Calculated properties

Calculations on MoSi2 (space group I4/mmm) (C11b, uniaxial strain ⊥ (110), transverse lattice vectors fixed) with DFT-r2SCAN (remark: past the first instability in r2SCAN) yield an in-plane normal stress σ_[001] at σ_max (+ for tension) of 7.81 GPa, an in-plane normal stress component orthogonal to [001] at the stress maximum (positive if tensile) of 8.29 GPa, a shortest interatomic distance d(Mo–Si) at the highest stress for pairs that were neighbours before straining of 2.6 angstrom, a d_max(Mo–Si) at peak stress over pairs that are neighbors at zero strain of 3.03 angstrom, a minimum Si–Si distance at maximum stress among atoms that are neighbors in the unstrained crystal of 2.57 angstrom and a max. Si-Si interatomic distance at max. stress (zero-strain neighbor list) of 3.05 angstrom.